Calculations on Mg4Ta2Se9 [P-3c1] with DFT (PBEsol) yield a volume of 22.8 Å³ per atom. With rigid-ion Morse (force field), we obtain for MgAl2O4 [Imma] (+1.2% biaxial strain in the (010) plane) a lowest optical phonon at the zone centre (negative if imaginary) of 207.7 cm⁻¹. With DFT (PBEsol), we obtain for Cu2O [Pn-3m] a lattice constant a of 4.223 Å, a density of 6.312 g/cm³ and a mean distance to the nearest neighbour of 1.828 Å. In experiments on it, a = 4.27 Å (cubic, 300 K) and the density is 6.1 g/cm³ (cuprite, specific gravity). With DFT (PBE), we obtain for FeCo2Ni2 [I4/mmm] a lattice constant a of 2.482 Å, a lattice constant c of 17.97 Å, a density of 8.729 g/cm³ and a mean distance to the nearest neighbour of 2.472 Å. Calculations on TlIn2P3 [P3m1] (uniaxial strain ∥ [1-100]: +1.5%) with PBE+D3(BJ) yield an energy relative to the unstrained cell of 1.354 meV/atom and a uniaxial stress, positive in tension of 1.129 GPa. Calculations on KLaHfTiO6 [F-43m] with DFT (PBEsol) yield a formation energy of -3.21 eV per atom. With MS2, we obtain for Ba2OFCl [Cmme] (remark: doubtful) a hole mass (harmonic mean over directions) of 3.060 m_e. With DFT (LDA), we obtain for Cd3ZnS3Se [Pm] (uniaxial strain ∥ [010]: +1.5%) a volume of 23.2 Å³ per atom.